First-principles data

PBE+D3(BJ) predicts that W<sub>4</sub>S<sub>5</sub>Se<sub>3</sub> (#6) (ordering with Pm symmetry, 40% of pairs unlike) has an energy relative to the Pm order with 45% unlike pairs of 1.318 meV/atom.